NaTlCdSe2 in C2/m; DFT-PBEsol; hole conductivity effective mass (directional harmonic mean): 0.464 mₑ; G$_{Hill}$: 11.93 GPa; E$_{Hill}$: 31.14 GPa; Poisson's ratio from the Hill-averaged bulk and shear moduli: 0.305; polycrystalline longitudinal elastic wave velocity v$_l$: 2.663 km/s
NaAlSe$_2$S in Cm; DFT (r2SCAN); hole conductivity effective mass (directional harmonic mean): 0.142 mₑ
RbKLiAs in P21/m; DFT-PBEsol (remark: doubtful); hole conductivity effective mass (directional harmonic mean): 3.406 mₑ
Ga$_3$BP$_3$As in Amm2; MGGAC; hole conductivity effective mass (directional harmonic mean): 0.261 mₑ
NaAgLiRhH$_6$ in F-43m; DFT-PBEsol; hole conductivity effective mass (directional harmonic mean): 0.832 mₑ; G$_{Hill}$: 33.72 GPa; E$_{Hill}$: 85.35 GPa; highest Γ-point phonon frequency of the simulation cell: 2060 cm^-1; Poisson's ratio from the Hill-averaged bulk and shear moduli: 0.266; polycrystalline longitudinal elastic wave velocity v$_l$: 4.720 km/s
Al$_3$AsSb$_2$ in P-4m2; optB88-vdW; hole conductivity effective mass (directional harmonic mean): 0.189 mₑ
La$_2$YTl$_3$S$_3$TeSe$_2$ in P1; hybrid DFT (HSE06); hole conductivity effective mass (directional harmonic mean): 0.385 mₑ; ΔH$_{mix}$ relative to La$_3$Tl$_3$S$_3$TeSe$_2$ (Cm) and Y$_3$Tl$_3$S$_3$TeSe$_2$ (Cm): 4.473 meV atom⁻¹
Rb-Cu-Bi compound Rb$_2$CuBi in Cmcm; TASK (remark: doubtful); hole conductivity effective mass (directional harmonic mean): 2.419 mₑ
Li$_4$CuNI$_2$ in Immm; r2SCAN+rVV10 (remark: doubtful); hole conductivity effective mass (directional harmonic mean): 1.211 mₑ
CdZn$_3$SeTe$_3$ in R3m; WC; hole conductivity effective mass (directional harmonic mean): 0.183 mₑ
Al$_2$SiTe in I-42d; DFT (LDA); hole conductivity effective mass (directional harmonic mean): 0.245 mₑ; G$_{Hill}$: 30.26 GPa; E$_{Hill}$: 77.60 GPa; c$_{11}$: 86.25 GPa; c$_{12}$: 45.90 GPa
BaSrZnSeO$_6$ in F-43m; sX-LDA; hole conductivity effective mass (directional harmonic mean): 1.301 mₑ